DFT results

When a ruthenium interstitial in Si (charge 0, spin 1, about Td symmetry, nucleus: Si with 4 Si at 2.35 to 2.39 Å and 1 Ru at 2.74 Å, 2.74 Å from the atom with the most spin, mean of 6 alike) is calculated with DD-PBE0 on HSE06 geometries, the Voronoi spin population of the atom is 0.015 electrons.